Formula; Symmetry; System; Method; Ionisation energy [eV]
BaWS4; P21/c; (001) surface, ending in S over S and S, from the bulk band edges; r2SCAN+rVV10; 6.5
Al2SeS2; I41md, No. 109; (100) facet, top layer Al, then half a plane of S and Al2Se2S2, from the bulk band edges; r2SCAN+rVV10; 6.2
Ti3La4O12; R-3, No. 148; (0001) facet, top layer La, then 3 O, from the bulk band edges; hybrid DFT (HSE06); 6.2
β-barium fluorozirconate; -; (110) facet, top layer 2 F, then F, from the bulk band edges; hybrid DFT (HSE06); 10.2
BaMg5Bi4; P-3m1; (0001) surface, ending in half a plane of Mg over Bi, from the bulk band edges; r2SCAN+rVV10; 4.1
scheelite-type yttrium vanadate; I41/a, No. 88; (001) facet, top layer 2 O, then YV, from the bulk band edges; DFT (r2SCAN); 7.6
Ce3CI5; P-1, No. 2; (010) facet, top layer I, then I and CeI, from the bulk band edges; DFT (r2SCAN); 4.0
CuN3 (cuprous azide); I41/amd, No. 141; (110) facet, top layer N, then CuN, from the bulk band edges; hybrid DFT (HSE06); 5.3
Na2LiAlF6; P21/c; (001) surface, ending in 2 F over LiAl, from the bulk band edges; DFT (r2SCAN); 9.1
Pb2ZrTiO6 (lead zirconate titanate 50/50); P4mm, No. 99; (110) facet, top layer Pb2O2, then ZrTiO4, from the bulk band edges; hybrid DFT (HSE06); 5.5
GaLaOS2; Pbcm, No. 57; (111) facet, top layer GaS2, then O, from the bulk band edges; hybrid DFT (HSE06); 6.3
ordered Ga0.2Al0.8P; Imm2, No. 44; (100) facet, top layer GaAl4P5, then GaAl4P5, from the bulk band edges; hybrid DFT (HSE06); 6.1
NaBS2; R-3c; (11-20) surface, ending in Na2S over S, from the bulk band edges; hybrid DFT (HSE06); 5.1
C12H16AgBF4N4O2; P-4, No. 81; (111) facet, top layer half a plane of H, then 2 H, half a plane of C, CN (out of CH2N), H, C (out of CN) and H, from the bulk band edges; hybrid DFT (HSE06); 7.6
LuBiO3; Pnma; (001) surface, ending in 2 O over O, from the bulk band edges; hybrid DFT (HSE06); 5.4
Ba9Ge4O; I4/m, No. 87; (110) facet, top layer Ba, then Ge, from the bulk band edges; hybrid DFT (HSE06); 2.2